First-principles data

When gaseous SiClBr3 (name: tribromochlorosilane) is calculated with ωB97X-D3(BJ), the Si–Cl separation is 2.022 angstrom, the Si–Br distance (center to ligand) is 2.180 angstrom, the bond angle ∠(Br–Si–Br) is 110 ° and the θ(Br–Si–Cl) is 109 °.
When a reaction intermediate of RhCl(CO)₂(g) + Si₂Cl₆(g) → Rh(SiCl₃)(CO)₂(g) + SiCl₄(g) (singlet, of the bonds the reaction breaks or makes it has only Rh-Cl (old) and Rh-Si (new)) is calculated with ωB97X-D3(BJ), the r_Si–Cl (bond formed during the reaction) is 3.15 angstrom and the Mayer bond order of the Si–Cl bond formed in the reaction is 0.00.